Computed values

[DFT-PBE] RuNbO4 in Cmmm, no. 65, +2.4% biaxial strain in the (100) plane, other dimensions held: DOS within ~0.2 eV of E_F = 0.633 states/eV per atom, spin polarization ratio near the Fermi energy = -54.54 %, maximum local spin moment = 0.680 μB, energy relative to the unstrained structure = 20.55 meV per atom, mean biaxial stress (tension positive) = 11.32 GPa